formula, functional, result
SiGe (84.375% Ge)/Si heterojunction on Si(001), HSE06+SOC, electron barrier from the first layer into the second -0.314 eV; hole barrier from the first layer into the second 0.884 eV; computed first layer's gap 0.552 eV; computed second layer's gap 1.12 eV
GaAsSb (75% Sb)/AlAs heterojunction on In0.28Al0.72As(110), HSE06+SOC, electron barrier from the first layer into the second 0.0663 eV; hole barrier from the first layer into the second 1.36 eV; computed first layer's gap 0.471 eV; computed second layer's gap 1.90 eV
InAs/In0.3125Al0.6875As0.375Sb0.625 on InAs(001), HSE06+SOC, electron barrier from the first layer into the second 1.18 eV; hole barrier from the first layer into the second -0.167 eV; computed first layer's gap 0.300 eV; computed second layer's gap 1.31 eV
InAlAs (50% In)/InGaSb (43.75% In) heterojunction on InAs(110), HSE06+SOC, electron barrier from the first layer into the second 0.495 eV; hole barrier from the first layer into the second -0.989 eV; computed first layer's gap 0.816 eV
InGaAs (25% In)/AlAs heterojunction on GaAs(001), HSE06+SOC, electron barrier from the first layer into the second 0.345 eV; hole barrier from the first layer into the second 0.677 eV; computed first layer's gap 0.950 eV; computed second layer's gap 1.97 eV
In0.6875Ga0.3125As/In0.1875Al0.8125As0.75Sb0.25 on In0.75Al0.25As(001), HSE06+SOC, electron barrier from the first layer into the second 1.04 eV; hole barrier from the first layer into the second 0.0732 eV; computed first layer's gap 0.405 eV; computed second layer's gap 1.52 eV
CdSe/Cd0.625Mg0.375Se0.6875Te0.3125 on Zn0.125Cd0.875Se(001), HSE06+SOC, electron barrier from the first layer into the second 0.528 eV; hole barrier from the first layer into the second -0.220 eV; computed first layer's gap 1.37 eV; computed second layer's gap 1.68 eV
InAlAs (50% In)/InGaAs (50% In) heterojunction on InP(001), HSE06+SOC, electron barrier from the first layer into the second -0.501 eV; hole barrier from the first layer into the second -0.276 eV; computed first layer's gap 1.43 eV; computed second layer's gap 0.652 eV
ZnCdSe (43.75% Zn)/ZnMgSe (18.75% Zn) heterojunction on InP(001), HSE06+SOC, electron barrier from the first layer into the second 0.861 eV; hole barrier from the first layer into the second 0.674 eV; computed first layer's gap 1.68 eV; computed second layer's gap 3.22 eV
InGaAs (68.75% In)/In0.5Al0.3125Ga0.1875As heterojunction on InP(001), HSE06+SOC, electron barrier from the first layer into the second 0.416 eV; hole barrier from the first layer into the second 0.220 eV; computed first layer's gap 0.477 eV; computed second layer's gap 1.11 eV
In0.3125Ga0.6875As0.125Sb0.875/In0.25Al0.75As0.6875Sb0.3125 on GaSb(001), HSE06+SOC, electron barrier from the first layer into the second 0.326 eV; hole barrier from the first layer into the second 0.569 eV; computed first layer's gap 0.333 eV; computed second layer's gap 1.23 eV
Hg0.6875Zn0.3125Se0.125Te0.875/Zn0.125Cd0.125Mg0.75S0.125Te0.875 heterojunction on CdTe(001), HSE06+SOC, electron barrier from the first layer into the second 1.42 eV; hole barrier from the first layer into the second 0.766 eV; computed first layer's gap 0.0683 eV; computed second layer's gap 2.26 eV